Simulation summary

zinc-blende SiC, point defect Fe(C), neutral, off-site Fe, vacancy–interstitial-like, defect concentration 1×10²⁰ cm⁻³ by r2SCAN + T-matrix and Boltzmann transport (remark: this method missed its lab check) → mean inverse phonon lifetime at 2 THz from defect-induced force-constant changes alone 0.55 ns⁻¹, mean inverse phonon lifetime at 3 THz from defect-induced force-constant changes alone 4.4 ns⁻¹, mean inverse phonon lifetime at 4 THz from defect-induced force-constant changes alone 40 ns⁻¹, mean inverse phonon lifetime at 6 THz from defect-induced force-constant changes alone 67 ns⁻¹, mean inverse phonon lifetime at 8 THz from defect-induced force-constant changes alone 130 ns⁻¹, mean inverse phonon lifetime at 12 THz from defect-induced force-constant changes alone 130 ns⁻¹